HSEsol predicts that SnHfO4 (I41/a, #88) (remark: doubtful: it includes the strain energy of another functional's geometry) has a HfO2–SnO2 mixing energy (P42/nmc endmembers as reference) of -27.78 meV/atom.

DFT (PBEsol) gives Sn3HfO8 (I-42m, #121) (remark: doubtful: it includes the strain energy of another functional's geometry) a HfO2–SnO2 mixing energy (P42/nmc endmembers as reference) of -8.207 meV/atom.